Task: estimate the r²SCAN result for Mg2Au2Sb in P4/mbm.
Answer: imaginary part of the dielectric constant due to interband transitions at 3 eV 9.4 and imaginary part of the dielectric constant due to interband transitions at 5 eV 4.5

Q: What does r²SCAN give for Ti3Cu2 in I4/mmm?
A: The imaginary part of the dielectric constant due to interband transitions at 0.5 eV is 81, the imaginary part of the dielectric constant due to interband transitions at 0.75 eV is 32, the imaginary part of the dielectric constant due to interband transitions at 1 eV is 18, the imaginary part of the dielectric constant due to interband transitions at 1.25 eV is 25, the imaginary part of the dielectric constant due to interband transitions at 1.5 eV is 26 and the imaginary part of the dielectric constant due to interband transitions at 2 eV is 26.

Q: What does r²SCAN+rVV10 give for La₆As₃Te₂Se in C2/m, No. 12?
A: The imaginary part of the dielectric constant due to interband transitions at 3 eV is 5.0 and the imaginary part of the dielectric constant due to interband transitions at 5 eV is 8.6.

Task: estimate the r²SCAN result for CaAu8Ga2 in C2/m.
Answer: imaginary part of the dielectric constant due to interband transitions at 0.5 eV 101, imaginary part of the dielectric constant due to interband transitions at 0.75 eV 71, imaginary part of the dielectric constant due to interband transitions at 1 eV 47, imaginary part of the dielectric constant due to interband transitions at 1.25 eV 36, imaginary part of the dielectric constant due to interband transitions at 1.5 eV 30 and imaginary part of the dielectric constant due to interband transitions at 2 eV 20

Task: estimate the r²SCAN result for Y3Pd2Ga3Ge in P-62m.
Answer: imaginary part of the dielectric constant due to interband transitions at 3 eV 17 and imaginary part of the dielectric constant due to interband transitions at 5 eV 7.3

Task: estimate the r²SCAN+rVV10 result for La₄PSeS₂ in P2/m, No. 10.
Answer: imaginary part of the dielectric constant due to interband transitions at 0.5 eV 34, imaginary part of the dielectric constant due to interband transitions at 0.75 eV 7.8, imaginary part of the dielectric constant due to interband transitions at 1 eV 3.0, imaginary part of the dielectric constant due to interband transitions at 1.25 eV 1.8, imaginary part of the dielectric constant due to interband transitions at 1.5 eV 1.2 and imaginary part of the dielectric constant due to interband transitions at 2 eV 1.3

Task: estimate the r²SCAN result for Mg7Zn5 in C2/m.
Answer: imaginary part of the dielectric constant due to interband transitions at 0.5 eV 129, imaginary part of the dielectric constant due to interband transitions at 0.75 eV 91, imaginary part of the dielectric constant due to interband transitions at 1 eV 53, imaginary part of the dielectric constant due to interband transitions at 1.25 eV 44, imaginary part of the dielectric constant due to interband transitions at 1.5 eV 53 and imaginary part of the dielectric constant due to interband transitions at 2 eV 25

Q: What does r²SCAN give for YSc₅Ru₄ in P4/mmm, No. 123?
A: The imaginary part of the dielectric constant due to interband transitions at 0.5 eV is 83, the imaginary part of the dielectric constant due to interband transitions at 0.75 eV is 44, the imaginary part of the dielectric constant due to interband transitions at 1 eV is 27, the imaginary part of the dielectric constant due to interband transitions at 1.25 eV is 16, the imaginary part of the dielectric constant due to interband transitions at 1.5 eV is 12 and the imaginary part of the dielectric constant due to interband transitions at 2 eV is 11.

Task: estimate the r²SCAN result for Y₂Pt₈B in Amm2, No. 38.
Answer: imaginary part of the dielectric constant due to interband transitions at 0.5 eV 82, imaginary part of the dielectric constant due to interband transitions at 0.75 eV 51, imaginary part of the dielectric constant due to interband transitions at 1 eV 44, imaginary part of the dielectric constant due to interband transitions at 1.25 eV 37, imaginary part of the dielectric constant due to interband transitions at 1.5 eV 38 and imaginary part of the dielectric constant due to interband transitions at 2 eV 25

Task: estimate the r²SCAN result for MgAg8Ga2 in C2/m.
Answer: imaginary part of the dielectric constant due to interband transitions at 3 eV 6.1 and imaginary part of the dielectric constant due to interband transitions at 5 eV 3.3

Task: estimate the r²SCAN result for AgPdSe₄ in P2/c, No. 13.
Answer: imaginary part of the dielectric constant due to interband transitions at 0.5 eV 24, imaginary part of the dielectric constant due to interband transitions at 0.75 eV 10, imaginary part of the dielectric constant due to interband transitions at 1 eV 5.5, imaginary part of the dielectric constant due to interband transitions at 1.25 eV 5.8, imaginary part of the dielectric constant due to interband transitions at 1.5 eV 11 and imaginary part of the dielectric constant due to interband transitions at 2 eV 14

Q: What does r²SCAN give for theta-CuAl₂?
A: The imaginary part of the dielectric constant due to interband transitions at 0.5 eV is 82, the imaginary part of the dielectric constant due to interband transitions at 0.75 eV is 31, the imaginary part of the dielectric constant due to interband transitions at 1 eV is 24, the imaginary part of the dielectric constant due to interband transitions at 1.25 eV is 19, the imaginary part of the dielectric constant due to interband transitions at 1.5 eV is 25 and the imaginary part of the dielectric constant due to interband transitions at 2 eV is 31.

Task: estimate the r²SCAN result for Sc₄ZrP₅ in Immm, No. 71.
Answer: imaginary part of the dielectric constant due to interband transitions at 3 eV 12 and imaginary part of the dielectric constant due to interband transitions at 5 eV 9.8

Task: estimate the r²SCAN+rVV10 result for ordered Hg₀.₇₅Cd₀.₂₅H in Immm, No. 71.
Answer: imaginary part of the dielectric constant due to interband transitions at 0.5 eV 7.6, imaginary part of the dielectric constant due to interband transitions at 0.75 eV 25, imaginary part of the dielectric constant due to interband transitions at 1 eV 12, imaginary part of the dielectric constant due to interband transitions at 1.25 eV 7.4, imaginary part of the dielectric constant due to interband transitions at 1.5 eV 5.8 and imaginary part of the dielectric constant due to interband transitions at 2 eV 5.7

Task: estimate the r²SCAN result for YScRh in P6̄2m, No. 189.
Answer: imaginary part of the dielectric constant due to interband transitions at 0.5 eV 38, imaginary part of the dielectric constant due to interband transitions at 0.75 eV 21, imaginary part of the dielectric constant due to interband transitions at 1 eV 20, imaginary part of the dielectric constant due to interband transitions at 1.25 eV 25, imaginary part of the dielectric constant due to interband transitions at 1.5 eV 21 and imaginary part of the dielectric constant due to interband transitions at 2 eV 13

Q: What does r²SCAN give for HfAg2Zn3 in P6/mmm?
A: The imaginary part of the dielectric constant due to interband transitions at 0.5 eV is 61, the imaginary part of the dielectric constant due to interband transitions at 0.75 eV is 67, the imaginary part of the dielectric constant due to interband transitions at 1 eV is 40, the imaginary part of the dielectric constant due to interband transitions at 1.25 eV is 27, the imaginary part of the dielectric constant due to interband transitions at 1.5 eV is 24 and the imaginary part of the dielectric constant due to interband transitions at 2 eV is 17.